Simulation summary

formula & symmetry & functional & result \\
\hline
hexagonal CeNbGe$_{3}$ & P6$_{3}$/mmc & r2SCAN & states at the Fermi level per eV per atom of its element (Ce 5d) 0.21; states at the Fermi level per eV per atom of its element (Ce 4f) 0.76; states at the Fermi level per eV per atom of its element (Nb 4d) 0.80; states at the Fermi level per eV per atom of its element (Ge 4s) 0.015; states at the Fermi level per eV per atom of its element (Ge 4p) 0.15 \\
FeMoV$_{4}$ & P4/mmm, No. 123 & r2SCAN & states at the Fermi level per eV per atom of its element (V 3d) 0.61; states at the Fermi level per eV per atom of its element (Mo 4d) 0.39; states at the Fermi level per eV per atom of its element (Fe 3d) 0.20 \\
AlFeHf$_{4}$ & P4/mcc, No. 124 & r2SCAN & states at the Fermi level per eV per atom of its element (Hf 5d) 0.75; states at the Fermi level per eV per atom of its element (Fe 3d) 0.52; states at the Fermi level per eV per atom of its element (Al 3p) 0.36 \\
EuSe$_{3}$Zr & Pnma, No. 62 & r2SCAN & states at the Fermi level per eV per atom of its element (Eu 5d) 0.019; states at the Fermi level per eV per atom of its element (Eu 4f) 2.01; states at the Fermi level per eV per atom of its element (Zr 4d) 0.055; states at the Fermi level per eV per atom of its element (Se 4p) 0.017 \\